formula	system	method	length of its Si-Si bond to the surface (before the kick) [Å]	mean Si-F bond length within the group (before the kick) [Å]	Σq_Bader of the group before the kick [e]
hydrogen-terminated silicon (111) surface (one H per topmost atom) after uptake of 2.6 HF per square nanometer	recoil ejection of SiF3 from the surface, kick along the outward normal to the group SiF3 as a whole, which has 1 Si-Si bond to the surface and whose Si lies 0.65 Å below the highest atom, 1.15 nm² cell at 0 K	r2SCAN	2.32	1.59	-0.44